Y2CoIr2Au (space group C2/m) by MACE-MPA-0 (machine-learned potential) => bulk modulus B 143 GPa
Mg2Mn4Se4TeS (space group Cm) by PET-OMat-S (machine-learned potential) => bulk modulus B 47 GPa
potassium aluminum hydride (K2AlH5) (space group P4/mmm) by DFT (PBEsol) => bulk modulus B 22 GPa
cobalt titanium fluoride (CoTiF6) (space group Fm-3m) by DFT (PBEsol) => bulk modulus B 99 GPa
Cd6Au intermetallic (space group R-3) by SevenNet-l3i5 (machine-learned potential) => bulk modulus B 48 GPa
VMn4Mo5 (space group P4/mmm) by DFT (PBEsol) => bulk modulus B 278 GPa
YIrFeB2 (space group I-4m2) by MACE-MPA-0 (machine-learned potential) => bulk modulus B 115 GPa
Mg2Pb2P3As (space group C2), on the lattice of Mg2Sn2P3As by DFT (r2SCAN) => bulk modulus B 66 GPa
Ca4SSe3 (space group R-3m) by DFT (r2SCAN) => bulk modulus B 54 GPa
AgGaGeSe4 (space group I-4) by vdW-DF-C09 => bulk modulus B 40 GPa
K2CdGeSe3S (space group Cmc2_1) by PET-OMat-S (machine-learned potential) => bulk modulus B 20 GPa
Ca2Ni3Ga intermetallic (space group R-3m) by DFT (r2SCAN) => bulk modulus B 92 GPa
In5N2Sb3 (space group Cm) by PET-MAD-S 1.6 (machine-learned potential) => bulk modulus B 63 GPa
lead calcium oxide (PbCa3O4) (space group Pm-3m) by DFT (r2SCAN) => bulk modulus B 112 GPa
strontium vanadium oxide (SrV2O4) (space group Cmcm) by DFT (r2SCAN) => bulk modulus B 180 GPa
Ti2Ni4ZnAl (space group P-3m1) by DFT (PBEsol) => bulk modulus B 170 GPa
bismuth dioxide (BiO2) (space group C2/c) by BEEF-vdW => bulk modulus B 49 GPa
calcium cobalt silicide (CaCo2Si2) (space group I4/mmm) by hybrid DFT (HSE06) => bulk modulus B 120 GPa
Ag6Cu intermetallic (space group R-3) by GFN1-xTB (tight binding) => bulk modulus B 109 GPa
Pt3Zn7 intermetallic (space group Amm2) by PET-OMat-S (machine-learned potential) => bulk modulus B 117 GPa
SrCa3Ir2Ag2N2 (space group Fmmm) by DFT (PBEsol) => bulk modulus B 85 GPa
RbGaHf2O6 (space group P4/mmm) by MACE-MPA-0 (machine-learned potential) => bulk modulus B 139 GPa
PuIn2 intermetallic (space group Cmmm) by PET-OMat-S (machine-learned potential) (remark: not the ground state) => bulk modulus B 47 GPa
ordered Ta0.25Nb0.75As (space group Cm) by MACE-MPA-0 (machine-learned potential) => bulk modulus B 185 GPa